Computed values

Dy4Te3S4 (C2/m) was studied in r2SCAN+rVV10, where its bulk modulus B equals 59 GPa.

CoFe₃ (P1̄) was studied in r2SCAN, where its bulk modulus B equals 197 GPa.

Ag₈Al₂Mg (C2/m) was studied in r2SCAN, where its bulk modulus B equals 101 GPa.

Within r2SCAN, AlHfIr₂Sr (I4̄m2) is found to have a bulk modulus B of 123 GPa.

Within r2SCAN, CaGa₅Pt (P4/mmm) is found to have a bulk modulus B of 76 GPa.

Nb₆SbSn (Pm3̄) was studied in r2SCAN, where its bulk modulus B equals 176 GPa.

MnZnZr₂ (P4/mmm) was studied in r2SCAN, where its bulk modulus B equals 93 GPa.

Within r2SCAN+U, Ca₈Fe₅O₂₄W₃ (P1̄) is found to have a bulk modulus B of 164 GPa.

ordered PtGa₀.₇₅Al₀.₂₅ (R3) was studied in r2SCAN, where its bulk modulus B equals 197 GPa.

Within r2SCAN, La (P6/mmm) is found to have a bulk modulus B of 26 GPa. In the lab, La (dhcp, P63/mmc) shows a bulk modulus of 27.9 GPa (300 K).

Within r2SCAN+rVV10, MnS₂Te (P2/m) is found to have a bulk modulus B of 26 GPa.

Bi₂GeHf₆ (P6̄2m) was studied in r2SCAN, where its bulk modulus B equals 120 GPa.

Within r2SCAN+rVV10, As₂MnSr₂ (Ibam) is found to have a bulk modulus B of 50 GPa.

Within r2SCAN, Ca₃Pt₂ (R3̄) is found to have a bulk modulus B of 52 GPa.

Within r2SCAN, AlNaP₂S₆ (Fdd2) is found to have a bulk modulus B of 23 GPa.

Within r2SCAN, MgRuRhSi (F-43m) is found to have a bulk modulus B of 209 GPa.